First-principles data

Crystal & Space group & Case & Functional & Result & observed \\
\hline
Ba2Pb2ZnO7 & P-421m & - & r2SCAN & D$_{calc}$ 6.38 g/cm3; energy relative to the most stable decomposition products 126 meV per atom; E$_{coh}$ 4.33 eV atom⁻¹ & - \\
ThCuCsSe$_{2}$S & Cmcm & - & r2SCAN & D$_{calc}$ 5.78 g/cm3; energy relative to the most stable decomposition products -1 meV per atom; E$_{coh}$ 4.71 eV atom⁻¹ & - \\
Hf$_{8}$Pt$_{2}$N$_{7}$ & R-3m & - & r2SCAN & D$_{calc}$ 14.68 g/cm3; energy relative to the most stable decomposition products 121 meV per atom; E$_{coh}$ 7.30 eV atom⁻¹; D(E$_{F}$) 0.30 per eV per atom & - \\
ScVO4 & P-1 & - & r2SCAN & D$_{calc}$ 3.13 g/cm3; energy relative to the most stable decomposition products 22 meV per atom; E$_{coh}$ 6.46 eV atom⁻¹ & ScVO4 (I41/amd): density = 3600 kg/m³, or 3.6 g/cm³ \\
Ag$_{3}$Lu$_{3}$Sb$_{4}$ & P6$_{3}$mc & no spin & r2SCAN & D$_{calc}$ 8.74 g/cm3; E$_{coh}$ 3.80 eV atom⁻¹; D(E$_{F}$) 0.138 per eV per atom & - \\
Al$_{3}$Be$_{2}$Cu$_{5}$Y$_{2}$ & C2/m & - & r2SCAN & D$_{calc}$ 5.55 g/cm3; energy relative to the most stable decomposition products 11 meV per atom; E$_{coh}$ 4.22 eV atom⁻¹; D(E$_{F}$) 0.38 per eV per atom & - \\
Zn$_{15}$Cu$_{2}$Zr$_{2}$ & R-3m & - & r2SCAN & D$_{calc}$ 7.82 g/cm3; energy relative to the most stable decomposition products 21 meV per atom; E$_{coh}$ 2.36 eV atom⁻¹; D(E$_{F}$) 0.26 per eV per atom & - \\
CuS$_{2}$O$_{7}$ & C2/c & - & r²SCAN+U+rVV10 & D$_{calc}$ 3.20 g/cm3; energy relative to the most stable decomposition products -28 meV per atom & - \\